Compound; System; Theory; Remark; Result
SiO₂ on strained Si₀.₇₅Ge₀.₂₅(001), lattice-matched in-plane to Si; Si dangling bond (backed by two Si and one Ge, a centre of the Pb family) with added O near the interface, at a depth of 0.9 Å in the Si₀.₇₅Ge₀.₂₅ from interface 1; HISS; "one site in one model; one charge is only metastable; a lower structure may be missing; the passivant also bonds to other atoms; includes a wider rearrangement of the stack; its rebonding leaves an atom further out short of a bond; the same calculation in HSE06 missed its lab check"; 0/-1 trap level above the Si₀.₇₅Ge₀.₂₅ valence band edge 1.24 eV
a Ge vacancy near the interface of HfO2/SiO2 on Si0.75Ge0.25(001) strained to Si; 4.5 Å into the Si0.75Ge0.25 from interface 4, the lower (001) face of Si0.75Ge0.25 against SiO2, at a site bonded to 1 Ge + 3 Si; HISS; "one site in one model; a nearby site is lower; a lower state of another sort isn't counted; not converged with the cell's size; the same calculation in HSE06 missed its lab check"; "+1/0 trap level above the Si₀.₇₅Ge₀.₂₅ valence band edge 0.40 eV; 0/-1 trap level above the Si₀.₇₅Ge₀.₂₅ valence band edge 0.63 eV; -1/-2 trap level above the Si₀.₇₅Ge₀.₂₅ valence band edge 0.91 eV"
N on Si's site near the interface of pseudomorphic Si0.75Ge0.25 on Si(001); 2.4 Å inside the Si₀.₇₅Ge₀.₂₅ layer from interface no. 1, 4-fold Si coordination; r²SCAN; "one site in one model; the same calculation in HSE06 missed its lab check"; 0/-1 trap level above the Si₀.₇₅Ge₀.₂₅ valence band edge 0.38 eV